Simulation summary

With rev-vdW-DF2, we obtain for the elementary step Ni(CH2CHCH2)2* → Ni(CH2CHCH2)* + CH2CHCH2* on NiAl(110) (Al/Ni termination) precovered with 6.4 CH3 per nm² (0.94 nm² cell) (remark: the barrier may be far too high, as the path may not begin at the reactant's lowest pose; the layer rearranges into a higher form than its reference, and a lower one may exist) a stretched Ni-C bond length in the TS geometry (bond breaking) of 2.72 Å, a transition-state imaginary-mode wavenumber with immobile slab atoms, sign dropped of 126 1/cm, a net atomic Bader charges summed over the adsorbate in the transition state of -0.90 e and a ZPE correction to the forward barrier of -0.04 eV.